DFT results

formula	symmetry	case	theory	remark	result	measured
PaC (protactinium monocarbide)	Fm3̄m, cubic	-	r²SCAN	-	ΔH_f -0.57 eV atom⁻¹	-
Ta₃Si₂	P4/mbm, tetragonal	-	r²SCAN	-	atomic volume 15.6 A^3/atom	-
V₂O₅ (vanadium pentoxide)	Cmcm, orthorhombic	-	r2SCAN+rVV10	or more	electron effective mass in the heaviest direction 50 m₀; hole effective mass in the heaviest direction 50 m₀	-
CrB-type ThRu	-	-	rev-vdW-DF2	-	net spin moment 0.00 Bohr magnetons per atom	-
CaHfPt2As2	P63/mmc	-	r²SCAN	-	r2SCAN superconducting coherence length in the clean limit 697 nm; λ_L (clean limit) 70 nm; λ⟨ω²⟩ (r2SCAN) 91 meV²; Allen-Dynes logarithmic average frequency ω_ln calculated with the r2SCAN functional 10.9 meV	-
PdAgCd₂	Fm3̄m, cubic	wavelength: 633, thickness: 10	GGA-PBEsol	-	lowest principal plasma energy 8.63 eV; second-largest principal plasma energy ħω_p as a fraction of the largest 1; reflectance R at λ = 633 nm 93 %; quasi-static Q_LSPR (−ε_1/ε_2) at 633 nm 7.82; CIELAB lightness 87; red–green coordinate a* 9	-
MoGe₂ (molybdenum digermanide)	Pnma, orthorhombic	-	r²SCAN	-	theoretical density 8.49 g/cc; formation energy ΔE_cp relative to the most competing phases -77 meV/atom; cohesive energy E_c 4.60 eV atom⁻¹; density of states at the Fermi level 0.10 per eV per atom	MoGe2 (β, MoSi2 type, I4/mmm): density 8.91 g/cm³ (calculated from X-ray cell)
LaVGe₃	P6₃/mmc, hexagonal	-	r2SCAN+rVV10	-	net spin moment 0.00 Bohr magnetons per atom	-
Zr₂NbMoC₄	P6̄m2, hexagonal	-	GGA-PBEsol	-	logarithmically averaged phonon energy ħω_log 36.5 meV; λ_L (clean limit) 94 nm; coherence length ξ of the defect-free superconductor 22 nm; superconducting gap anisotropy on the Fermi surface 50 %; λ_ep⟨(ħω)²⟩ 1661 meV²	-
LiSr₃NbN₄	Pnna, orthorhombic	-	r²SCAN	-	theoretical band gap 2.37 eV	-
Pb₃As₂	R3̄m, rhombohedral	-	rev-vdW-DF2	-	theoretical band gap 0.00 eV	-
Ac₃MgAlS₇	P6₃, hexagonal	-	r²SCAN	-	net spin moment 0.00 Bohr magnetons per atom	-